Simulation summary

Q: What does PBEsol give for Bi substituting for Hf in CaLa2HfO6 (space group R3) (1 in 4)?
A: The total magnetization of the cell is 1 μ_B and the max. atomic spin moment ms is 0.156 μ_B.

Task: estimate the PBEsol result for cadmium replacing indium (next to 1 Al, 5 In and 8 Pd) in ordered PdIn0.75Al0.25 (space group P4/mmm) (1 in 12).
Answer: substitutional energy 0.04 eV

Q: What does PBEsol+DMFT give for a (010)-oriented double perovskite Ca2NiWO6 surface (11.0 Å film)?
A: The highest long-lived on-site d-electron moment in the paramagnetic (PM) phase is 1.868 μ_B and the largest unscreened (instantaneous) d-shell local moment is 1.910 μ_B.

Task: estimate the HSE06 result for Ta substituting for Mo (site 4 of 4) in Mo4Ge3Si5 (space group P4mm) (1 in 16).
Answer: density of states within about 0.4 eV of the Fermi energy 0.123 states/eV per atom